compound; symmetry; case; functional; remark; vacuum work function [eV]
Ti2Pt2In; P4/mbm; (100) surface, 11.0 Å film; DFT-HSE06; -; 3.9
Z phase (TaCrN); -; (100) surface plane, 4.5 Å film; TM; doubtful; 4.2
CaLaSi₂; -; thin (001)-oriented layer, about 13 Å thick (on the ordered crystal's own axes), with Sn for the outermost Si; DFT-r2SCAN; -; 3.9
MoVTe₄; Cm, No. 8; 2D sheet, 3 layers; HSE06+D3(BJ); doubtful; 5.0
SrCuNiP₂; I-4m2, No. 119; (100) surface plane, 10.0 Å film; DFT (LDA); -; 3.7
TiRh2; -; (010) film, about 12 Å thick; DFT-HSE06; -; 5.0
CoPt₂Ni₃; Cm, No. 8; (010) surface plane, 7.9 Å film; DFT (LDA); -; 4.9
L12 TaRh₃; Pm-3m, No. 221; (111) surface plane, 17.8 Å film; DFT-HSE06; -; 4.8
La₂IrPd; P4/mmm, No. 123; (110) surface plane, 5.0 Å film; r2SCAN+SOC; -; 2.6
Ca₂Sn₂AsP; -; thin (110)-oriented layer, about 12 Å thick, with Y for the outermost Ca; DFT-PBEsol; -; 3.8
WMnFeAl; F-43m, No. 216; (110) surface plane, 4.1 Å film; DFT-PBEsol; -; 4.8
Ag₇Cu₃; P4/mmm, No. 123; (101) surface plane, 8.5 Å film; DFT-PBEsol; -; 4.4